DFT results

NaLiTa2O6 (Pmm2)
functional: PBEsol
remark: without LO-TO splitting
top optical phonon: 890 cm-1

ordered GaTe0.5Se0.5 (P3m1)
functional: PBEsol+D3
remark: without LO-TO splitting
top optical phonon: 300 cm-1

In5AlN3Sb3 (Pm)
functional: PET-OMAD-S (machine-learned potential)
remark: without LO-TO splitting
top optical phonon: 703 cm-1

cubic PbHfO3 (Pm-3m)
functional: SevenNet-0 (machine-learned potential)
remark: without LO-TO splitting
top optical phonon: 538 cm-1

Ga5 Mg1 P4 (R3m)
functional: SevenNet-0 (machine-learned potential)
remark: without LO-TO splitting
top optical phonon: 332 cm-1

Co1 Ru7 (Im-3m)
functional: MACE-MPA-0 (machine-learned potential)
remark: without LO-TO splitting
top optical phonon: 203 cm-1

Sc3CdC (Pm-3m)
functional: PBEsol
remark: without LO-TO splitting
top optical phonon: 412 cm-1

HfTaN2 (P-6m2), at 2 GPa
functional: SevenNet-0 (machine-learned potential)
remark: without LO-TO splitting
top optical phonon: 636 cm-1

C1 Ge1 Sn1 Ta1 (P3m1)
functional: MACE-MPA-0 (machine-learned potential)
remark: without LO-TO splitting
top optical phonon: 609 cm-1

InAlO3 (R32)
functional: PBE
remark: without LO-TO splitting
top optical phonon: 649 cm-1

CsCl-type RuAl
functional: PBE
remark: without LO-TO splitting
top optical phonon: 308 cm-1

Zn1 Zr1 (Pm-3m)
functional: r²SCAN
remark: without LO-TO splitting
top optical phonon: 177 cm-1